With N12-SX, we obtain for Ba2OsH6(111) (Fm-3m, No. 225) (18.4 Å thick) an electron affinity of 1.09 eV.
With HSE12s, we obtain for CaZnAs(010) (C2/m, No. 12) (4.2 Å thick) an electron affinity of 2.57 eV.
With PBEsol, we obtain for CoPTe(001) (P213, No. 198) (8.6 Å thick) an electron affinity of 4.68 eV.
With r2SCAN+D3(BJ), we obtain for a sheet of Sb2Se3 (P21/c) (2 layers) an electron affinity of 4.05 eV. Experimentally, Sb2Se3 (Pnma) has an electron affinity of 4.15 eV.
With PBEsol, we obtain for Cs2PoCl2Br4(101) (I4/mmm, No. 139) (6.3 Å thick) an electron affinity of 3.56 eV.
Calculations on the (110) surface of Sr2PtH6 (Cmce) (7.7 Å film) with r2SCAN yield an electron affinity of 1.70 eV.
Calculations on tetragonal sodium thioantimonate(001) (P-421c, No. 114) (10.8 Å thick) with LDA yield an electron affinity of 4.23 eV.
Calculations on the (010) face of potassium ditungstate (K2W2O7) (P21/c, No. 14) (20.6 Å thick) with HSE12s yield an electron affinity of 2.84 eV.
Calculations on the (11-20) face of indium oxide (In2O3) (R-3, No. 148) (8.3 Å thick) with r2SCAN+D3(BJ)-ATM yield an electron affinity of 5.40 eV. Experimentally, In2O3 (Ia-3) has an electron affinity of 4.5 eV.
With HSEsol, we obtain for a sheet of Ga4Te2SeS an electron affinity of 3.80 eV.
With optB88-vdW, we obtain for the (100) surface of SrS3 (Aea2) (13.5 Å film) an electron affinity of 3.79 eV.
Calculations on KAuTe2(100) (P4/mbm, No. 127) (16.1 Å thick) with r2SCAN yield an electron affinity of 4.29 eV.
Calculations on a sheet of La2PbI2 (R-3m) (1 layer) with HSE06+D3 yield an electron affinity of 3.99 eV.
With LDA, we obtain for Al4N2PAs(11-20) (P3m1, No. 156) (7.0 Å thick) an electron affinity of 3.77 eV.
Calculations on the (110) surface of Rb2PtH6 (Fm-3m) (11.9 Å film) with HSE06 yield an electron affinity of 1.16 eV.
With PBEsol, we obtain for Pb5SnS6(110) (P2/m, No. 10) (10.8 Å thick) an electron affinity of 4.14 eV.
Calculations on KCuSe(11-20) (P63/mmc, No. 194) (4.1 Å thick) with HSE06 yield an electron affinity of 1.56 eV.
Calculations on GdZnAsO(100) (P4/nmm, No. 129) (5.9 Å thick) with PBEsol+SOC yield an electron affinity of 3.35 eV.
With HSE06, we obtain for the (100) surface of AlB2PAs2 (Imm2) (3.5 Å film) an electron affinity of 3.79 eV.
With HSE06, we obtain for a sheet of WMoS3Se (remark: doubtful) an electron affinity of 4.07 eV.
Calculations on LaTl5Te4(010) (C2/m, No. 12) (9.2 Å thick) with N12 yield an electron affinity of 2.99 eV.
Calculations on MgLa2P2(101) (P4/mbm, No. 127) (10.6 Å thick) with HSE06 yield an electron affinity of 2.96 eV.
Calculations on Ga2NP(110) (Pmc21, No. 26) (15.2 Å thick) with HSE06 yield an electron affinity of 3.88 eV.
Calculations on Ba2CdAsBi(100) (Cmc21, No. 36) (9.4 Å thick) with BLYP yield an electron affinity of 2.74 eV.